Calculated properties

| formula | case | theory | remark | change in the top-interface n-type Schottky barrier height relative to the unmodified interface [eV] |
|---|---|---|---|---|
| Mo/o-Hf$_{0.5}$Zr$_{0.5}$O$_2$/Mo stack in short circuit ((001)-oriented Pca2_1 film, (110)-oriented metal) | 8-cation-layer film, cation-ordered, strained bcc Mo electrodes matching the film, abrupt single domain, cubic fluorite taken as zero polarization, Pt in place of Mo in the top electrode's first plane, the top interface at the tail of P | RPBE on r2SCAN+rVV10 geometries | not checked against measurements; an electrode reconstructed | 0.59 |
| parallel-plate capacitor of wurtzite-type Al$_{0.67}$Sc$_{0.33}$N(0001) with both Pt(111) plates grounded | 8 cation monolayers, zigzag cation ordering, fcc Pt electrodes strained to the film's in-plane lattice, abrupt single-domain, electrode metal of the first plane at the top interface swapped for Nb, P pointing from the bottom interface toward the top one | LDA on r2SCAN+rVV10 geometries | not checked against measurements; an electrode reconstructed | -0.50 |
| W/o-Hf$_{0.5}$Zr$_{0.5}$O$_2$/W stack in short circuit ((001)-oriented Pca2_1 film, (110)-oriented metal) | 8-cation-layer film, cation-ordered, strained bcc W electrodes matching the film, abrupt single domain, cubic fluorite taken as zero polarization, Pt in place of W in the top electrode's first plane, the top interface at the tail of P | r2SCAN+rVV10 | not checked against measurements; an electrode reconstructed | 0.70 |
| short-circuited TiN(111)/Hf$_{0.5}$Zr$_{0.5}$O$_2$(001)/TiN(111) capacitor with a polar Pca2_1 film and Ti-terminated electrodes | 8 cation planes, ordered alloy model, TiN in the rock-salt structure strained to fit the film, abrupt interfaces with a single polar domain, P counted from cubic fluorite, top-interface first electrode plane with its metal swapped for Ta, polarized away from the top interface | r2SCAN+rVV10 | not checked against measurements; the film became distorted at an interface; the reference film became distorted at an interface | 0.05 |
| a shorted capacitor of wurtzite Al0.67Sc0.33N (0001) between Ti-ended TiN(111) electrodes | 8 cation planes thick, ordered alloy with zigzag chains of the rarer cation, rock-salt TiN strained to fit the film, abrupt single-domain model, with Ru in place of the metal of the electrode's first plane at its top interface, polarized away from the top interface | r2SCAN+rVV10 | not checked against measurements; the electrode is strained by up to 5.6%; an electrode reconstructed | 0.95 |